DFT results

Task: estimate the PBEsol result for the (001) surface of Cu4MnSe4 (I-42m) (22.2 Å film).
Answer: net magnetic moment μ 0.33 μ_B/atom

In the lab, UAs (Fm-3m) shows an ordered moment of 1.89 μB (for U).
Task: estimate the HSEsol result for cubic uranium arsenide (Pm-3m).
Answer: average DOS within approximately ±0.2 eV of the Fermi level 0.495 states/eV per atom, spin polarisation near the Fermi level 65.54 % and largest single-site spin moment (m<sub>max</sub>) 2.414 μB

Q: What does SG4 give for a hafnium substitutional on zirconium (HfZr) in tetragonal Ni<sub>2</sub>Si<sub>2</sub>Zr (I4/mmm) (sublattice concentration 1/5)?
A: The average DOS within approximately ±0.4 eV of the Fermi level is 0.599 states/eV per atom.

Q: What does r²SCAN+SOC give for an arsenic substitutional on germanium (AsGe) in hexagonal Ge<sub>3</sub>Hf<sub>3</sub>Zr<sub>2</sub> (P6<sub>3</sub>/mcm) (sublattice concentration 1/12) (remark: doubtful: it includes the strain energy of another functional's geometry)?
A: The substitution energy is -0.51 eV.